First-principles data

1. gamma-Ba<sub>4</sub>O<sub>9</sub>Ta<sub>2</sub> in P6<sub>3</sub>/m: HSE06 HSE06 Fermi surface complexity factor for electrons 3, smallest principal electron effective mass (HSE06) 0.91 mₑ, HSE06 conduction-band effective mass in the heavy-mass direction 0.98 mₑ, minimum vertical separation between the two lowest conduction bands near the CBM (HSE06) 0.12 eV, assured electron Fermi-surface complexity factor N<sub>v</sub>*K* at the HSE06 level 0.9, assured electron density-of-states effective mass (HSE06) 0.76 mₑ
2. orthorhombic CaTiO3 in Pnma: HSE06 HSE06 Fermi surface complexity factor for electrons 1.6, smallest principal electron effective mass (HSE06) 0.74 mₑ, HSE06 conduction-band effective mass in the heavy-mass direction 1.06 mₑ, minimum vertical separation between the two lowest conduction bands near the CBM (HSE06) 0.03 eV, assured electron Fermi-surface complexity factor N<sub>v</sub>*K* at the HSE06 level 1.6, assured electron density-of-states effective mass (HSE06) 1.25 mₑ
3. cristobalite-like BO<sub>4</sub>P: HSE06 HSE06 Fermi surface complexity factor for electrons 1, smallest principal electron effective mass (HSE06) 0.56 mₑ, HSE06 conduction-band effective mass in the heavy-mass direction 0.57 mₑ, minimum vertical separation between the two lowest conduction bands near the CBM (HSE06) 1.07 eV, assured electron Fermi-surface complexity factor N<sub>v</sub>*K* at the HSE06 level 1, assured electron density-of-states effective mass (HSE06) 0.56 mₑ
4. Ba<sub>2</sub>N<sub>8</sub>Si<sub>5</sub> in Pmn2<sub>1</sub>: HSE06 HSE06 Fermi surface complexity factor for electrons 2.6, smallest principal electron effective mass (HSE06) 0.64 mₑ, HSE06 conduction-band effective mass in the heavy-mass direction 4.45 mₑ, minimum vertical separation between the two lowest conduction bands near the CBM (HSE06) 0.12 eV, assured electron Fermi-surface complexity factor N<sub>v</sub>*K* at the HSE06 level 2.6, assured electron density-of-states effective mass (HSE06) 2.47 mₑ
5. sinoite (N<sub>2</sub>OSi<sub>2</sub>): HSE06 HSE06 Fermi surface complexity factor for electrons 1, smallest principal electron effective mass (HSE06) 0.44 mₑ, HSE06 conduction-band effective mass in the heavy-mass direction 0.51 mₑ, minimum vertical separation between the two lowest conduction bands near the CBM (HSE06) 1.22 eV, assured electron Fermi-surface complexity factor N<sub>v</sub>*K* at the HSE06 level 1, assured electron density-of-states effective mass (HSE06) 0.47 mₑ
6. 4H-CSi in P6<sub>3</sub>mc: HSE06 HSE06 Fermi surface complexity factor for electrons 3.1, smallest principal electron effective mass (HSE06) 0.34 mₑ, HSE06 conduction-band effective mass in the heavy-mass direction 0.38 mₑ, minimum vertical separation between the two lowest conduction bands near the CBM (HSE06) 0.10 eV, assured electron Fermi-surface complexity factor N<sub>v</sub>*K* at the HSE06 level 3.1, assured electron density-of-states effective mass (HSE06) 0.76 mₑ
7. Bi<sub>3</sub>GaO<sub>6</sub> in Cmc2<sub>1</sub>: HSE06 HSE06 Fermi surface complexity factor for electrons 1.2, smallest principal electron effective mass (HSE06) 0.60 mₑ, HSE06 conduction-band effective mass in the heavy-mass direction 2.85 mₑ, minimum vertical separation between the two lowest conduction bands near the CBM (HSE06) 0.31 eV, assured electron Fermi-surface complexity factor N<sub>v</sub>*K* at the HSE06 level 1.2, assured electron density-of-states effective mass (HSE06) 1.22 mₑ
8. langasite-type Ga<sub>5</sub>La<sub>3</sub>O<sub>14</sub>Sn: HSE06 HSE06 Fermi surface complexity factor for electrons 1, smallest principal electron effective mass (HSE06) 0.40 mₑ, HSE06 conduction-band effective mass in the heavy-mass direction 0.43 mₑ, minimum vertical separation between the two lowest conduction bands near the CBM (HSE06) 1.52 eV, assured electron Fermi-surface complexity factor N<sub>v</sub>*K* at the HSE06 level 1, assured electron density-of-states effective mass (HSE06) 0.41 mₑ
9. La<sub>2</sub>O<sub>6</sub>PdZn in P2<sub>1</sub>/c: HSE06 HSE06 Fermi surface complexity factor for electrons 2.3, smallest principal electron effective mass (HSE06) 1.04 mₑ, HSE06 conduction-band effective mass in the heavy-mass direction 1.26 mₑ, minimum vertical separation between the two lowest conduction bands near the CBM (HSE06) 0.01 eV, assured electron Fermi-surface complexity factor N<sub>v</sub>*K* at the HSE06 level 1, assured electron density-of-states effective mass (HSE06) 1.08 mₑ
10. NdLuO3 in Pnma: HSE06 (remark: without spin-orbit coupling) HSE06 Fermi surface complexity factor for electrons 0.9, smallest principal electron effective mass (HSE06) 0.45 mₑ, HSE06 conduction-band effective mass in the heavy-mass direction 0.62 mₑ, minimum vertical separation between the two lowest conduction bands near the CBM (HSE06) 0.55 eV, assured electron Fermi-surface complexity factor N<sub>v</sub>*K* at the HSE06 level 0.9, assured electron density-of-states effective mass (HSE06) 0.49 mₑ
11. Ba<sub>3</sub>N<sub>8</sub>O<sub>6</sub>P<sub>6</sub> in P-3: HSE06 HSE06 Fermi surface complexity factor for electrons 2.4, smallest principal electron effective mass (HSE06) 1.20 mₑ, HSE06 conduction-band effective mass in the heavy-mass direction 1.38 mₑ, minimum vertical separation between the two lowest conduction bands near the CBM (HSE06) 0.23 eV, assured electron Fermi-surface complexity factor N<sub>v</sub>*K* at the HSE06 level 1.8, assured electron density-of-states effective mass (HSE06) 1.80 mₑ
12. Bi2SiO5 in Cmc21: HSE06 HSE06 Fermi surface complexity factor for electrons 1.3, smallest principal electron effective mass (HSE06) 0.46 mₑ, HSE06 conduction-band effective mass in the heavy-mass direction 2.59 mₑ, minimum vertical separation between the two lowest conduction bands near the CBM (HSE06) 0.40 eV, assured electron Fermi-surface complexity factor N<sub>v</sub>*K* at the HSE06 level 0.7, assured electron density-of-states effective mass (HSE06) 0.64 mₑ
13. GaIn<sub>3</sub>O<sub>6</sub> in R-3: HSE06 HSE06 Fermi surface complexity factor for electrons 1, smallest principal electron effective mass (HSE06) 0.23 mₑ, HSE06 conduction-band effective mass in the heavy-mass direction 0.24 mₑ, assured electron Fermi-surface complexity factor N<sub>v</sub>*K* at the HSE06 level 1, assured electron density-of-states effective mass (HSE06) 0.23 mₑ, min[E<sub>CB2</sub>(k) − E<sub>CB1</sub>(k)] for k near the CBM (HSE06, up to 5 eV) 4.09 eV
14. Al<sub>2</sub>InN<sub>3</sub> in Cmc2<sub>1</sub>: HSE06 HSE06 Fermi surface complexity factor for electrons 1, smallest principal electron effective mass (HSE06) 0.28 mₑ, HSE06 conduction-band effective mass in the heavy-mass direction 0.30 mₑ, minimum vertical separation between the two lowest conduction bands near the CBM (HSE06) 2.37 eV, assured electron Fermi-surface complexity factor N<sub>v</sub>*K* at the HSE06 level 1, assured electron density-of-states effective mass (HSE06) 0.28 mₑ
15. La2Sn2O7 in Fd-3m: HSE06 HSE06 Fermi surface complexity factor for electrons 1, smallest principal electron effective mass (HSE06) 0.36 mₑ, HSE06 conduction-band effective mass in the heavy-mass direction 0.36 mₑ, minimum vertical separation between the two lowest conduction bands near the CBM (HSE06) 1.78 eV, assured electron Fermi-surface complexity factor N<sub>v</sub>*K* at the HSE06 level 1, assured electron density-of-states effective mass (HSE06) 0.35 mₑ
16. O<sub>4</sub>PbZr in I4<sub>1</sub>/a: HSE06 HSE06 Fermi surface complexity factor for electrons 0.9, smallest principal electron effective mass (HSE06) 0.41 mₑ, HSE06 conduction-band effective mass in the heavy-mass direction 0.57 mₑ, minimum vertical separation between the two lowest conduction bands near the CBM (HSE06) 1.41 eV, assured electron Fermi-surface complexity factor N<sub>v</sub>*K* at the HSE06 level 0.9, assured electron density-of-states effective mass (HSE06) 0.44 mₑ
17. GaO<sub>9</sub>Ta<sub>3</sub> in C2/c: HSE06 HSE06 Fermi surface complexity factor for electrons 2, smallest principal electron effective mass (HSE06) 1.43 mₑ, HSE06 conduction-band effective mass in the heavy-mass direction 5.32 mₑ, minimum vertical separation between the two lowest conduction bands near the CBM (HSE06) 0.18 eV, assured electron Fermi-surface complexity factor N<sub>v</sub>*K* at the HSE06 level 0.9, assured electron density-of-states effective mass (HSE06) 3.02 mₑ
18. mullite-type Bi<sub>2</sub>Ga<sub>4</sub>O<sub>9</sub>: HSE06 HSE06 Fermi surface complexity factor for electrons 1.1, smallest principal electron effective mass (HSE06) 0.52 mₑ, HSE06 conduction-band effective mass in the heavy-mass direction 1.56 mₑ, minimum vertical separation between the two lowest conduction bands near the CBM (HSE06) 0.47 eV, assured electron Fermi-surface complexity factor N<sub>v</sub>*K* at the HSE06 level 1.1, assured electron density-of-states effective mass (HSE06) 0.78 mₑ
19. O<sub>3</sub>PdSr<sub>2</sub> in Immm: HSE06 HSE06 Fermi surface complexity factor for electrons 9, smallest principal electron effective mass (HSE06) 0.18 mₑ, HSE06 conduction-band effective mass in the heavy-mass direction 16.37 mₑ, minimum vertical separation between the two lowest conduction bands near the CBM (HSE06) 2.57 eV, assured electron Fermi-surface complexity factor N<sub>v</sub>*K* at the HSE06 level 6.3, assured electron density-of-states effective mass (HSE06) 1.69 mₑ
20. thortveitite-type Ca2As2O7 in C2/m: HSE06 HSE06 Fermi surface complexity factor for electrons 1, smallest principal electron effective mass (HSE06) 0.42 mₑ, HSE06 conduction-band effective mass in the heavy-mass direction 0.59 mₑ, minimum vertical separation between the two lowest conduction bands near the CBM (HSE06) 2.74 eV, assured electron Fermi-surface complexity factor N<sub>v</sub>*K* at the HSE06 level 1, assured electron density-of-states effective mass (HSE06) 0.51 mₑ
21. Mg<sub>2</sub>O<sub>4</sub>Sn in Pbam: HSE06 HSE06 Fermi surface complexity factor for electrons 1, smallest principal electron effective mass (HSE06) 0.31 mₑ, HSE06 conduction-band effective mass in the heavy-mass direction 0.38 mₑ, minimum vertical separation between the two lowest conduction bands near the CBM (HSE06) 2.06 eV, assured electron Fermi-surface complexity factor N<sub>v</sub>*K* at the HSE06 level 1, assured electron density-of-states effective mass (HSE06) 0.33 mₑ
22. Mg<sub>2</sub>O<sub>8</sub>Sn<sub>3</sub> in P6<sub>3</sub>mc: HSE06 HSE06 Fermi surface complexity factor for electrons 1, smallest principal electron effective mass (HSE06) 0.29 mₑ, HSE06 conduction-band effective mass in the heavy-mass direction 0.37 mₑ, minimum vertical separation between the two lowest conduction bands near the CBM (HSE06) 1.67 eV, assured electron Fermi-surface complexity factor N<sub>v</sub>*K* at the HSE06 level 1, assured electron density-of-states effective mass (HSE06) 0.31 mₑ
23. B<sub>2</sub>CdO<sub>6</sub>Ti in R-3: HSE06 HSE06 Fermi surface complexity factor for electrons 2.6, smallest principal electron effective mass (HSE06) 2.59 mₑ, HSE06 conduction-band effective mass in the heavy-mass direction 3.34 mₑ, minimum vertical separation between the two lowest conduction bands near the CBM (HSE06) 0.10 eV, assured electron Fermi-surface complexity factor N<sub>v</sub>*K* at the HSE06 level 2.6, assured electron density-of-states effective mass (HSE06) 5.17 mₑ
24. NO<sub>6</sub>Ta<sub>3</sub> in Cm: HSE06 HSE06 Fermi surface complexity factor for electrons 1.3, smallest principal electron effective mass (HSE06) 0.48 mₑ, HSE06 conduction-band effective mass in the heavy-mass direction 2.88 mₑ, minimum vertical separation between the two lowest conduction bands near the CBM (HSE06) 0.31 eV, assured electron Fermi-surface complexity factor N<sub>v</sub>*K* at the HSE06 level 1.3, assured electron density-of-states effective mass (HSE06) 1.07 mₑ
25. rhombohedral AlBiO<sub>3</sub> in R3c: HSE06 HSE06 Fermi surface complexity factor for electrons 2.9, smallest principal electron effective mass (HSE06) 0.49 mₑ, HSE06 conduction-band effective mass in the heavy-mass direction 0.51 mₑ, minimum vertical separation between the two lowest conduction bands near the CBM (HSE06) 1.07 eV, assured electron Fermi-surface complexity factor N<sub>v</sub>*K* at the HSE06 level 2.9, assured electron density-of-states effective mass (HSE06) 1.02 mₑ
26. In7GaO12 in C2/c: HSE06 HSE06 Fermi surface complexity factor for electrons 1, smallest principal electron effective mass (HSE06) 0.23 mₑ, HSE06 conduction-band effective mass in the heavy-mass direction 0.23 mₑ, assured electron Fermi-surface complexity factor N<sub>v</sub>*K* at the HSE06 level 1, assured electron density-of-states effective mass (HSE06) 0.23 mₑ, min[E<sub>CB2</sub>(k) − E<sub>CB1</sub>(k)] for k near the CBM (HSE06, up to 5 eV) 4.11 eV